DFT results

When a neutral missing O atom (v_O) in Mg2Ti7O15 in P21/m is calculated with r2SCAN, the total magnetic moment difference (cell with one vacancy minus perfect cell) is -0.01 μ_B.
We ran DD-r²SCANH on SiO2 in R-3m and found that its computed energy gap is 10.2 eV. As measured, SiO2 (quartz, P3121) has a band gap of 9.3 eV (single crystal, 298 K, indirect).
When Ba3Al2P4 in Pnma is calculated with r2SCAN, the ρ_calc is 3.97 g/cm3, the E_hull (compound itself excluded from the hull) is -13 meV atom⁻¹ and the cohesive energy Ec is 4.17 eV/atom. Measurements on Ba3Al2P4 (orthorhombic) find a density of 4.042 g/cm³ (200 K, X-ray density).
We ran r²SCAN+rVV10 on CsSc3Te5 in C2/m and found that its computed energy gap is 0.7 eV.
We ran PBEsol on Y5Ag2Bi in I4/mcm and found that its E_form is -0.4 eV/atom.
We ran r2SCAN on Ru3O3F8 in P4/mcc and found that its E_form is -1.6 eV/atom.
When ZnBeSi2N4 in I-4 is calculated with HSE06, the E_form is -1.0 eV/atom.
When Th3Ni3Sb4 in I-43d is calculated with r²SCAN+rVV10, the volume per atom is 22 Å3/atom.
When NaLaRuH6 in F-43m is calculated with r2SCAN, the net magnetization is 0.0 Bohr magnetons per atom.
We ran r²SCAN+rVV10 on Cs7Zn12InSe16 in P1 and found that its volume per atom is 28 Å3/atom.
When the (111) surface of B2 CoAl in Pm-3m is calculated with r2SCAN, the electron work function is 4.4 eV.
When the (103) surface of AcSnGe in I41md is calculated with r2SCAN, the surface formation energy is 0.6 J/m2.